Calculated properties

| Crystal | Symmetry | expt. | Functional | Remark | Formation energy per atom [eV/atom] |
|---|---|---|---|---|---|
| H4MnO2Cl2 | C2/m | formation enthalpy -261 kcal/mol (298 K) | DFT (LDA) | doubtful: it includes the strain energy of another functional's geometry | -1.2 |
| Hf3S2Se2Te2 | C2/m, no. 12 | - | rev-vdW-DF2 | doubtful: it includes the strain energy of another functional's geometry | -1.3 |